First-principles data

rev-vdW-DF2 gives SiH3OC(CF3)(CHC(CF3)(O))* on Rh(100) (remark: some starts fell apart, so it may be short-lived) a ΔE_ZPE,ads of -0.04 eV, a net adsorbate charge (Bader partitioning of the electron density) of -0.77 e, a ΔWF on adsorption, 1.82 nm² per adsorbate of -0.07 eV and a highest unscaled harmonic adsorbate frequency ω_max of 3076 cm⁻¹.
rev-vdW-DF2 gives AlCp adsorbed on Al/Cu-terminated η2-CuAl(001) (axes b < c < a) a ΔE_ZPE,ads of 0.02 eV, a net adsorbate charge (Bader partitioning of the electron density) of 0.06 e, a ΔWF on adsorption, 1.23 nm² per adsorbate of -0.09 eV and a highest unscaled harmonic adsorbate frequency ω_max of 3154 cm⁻¹.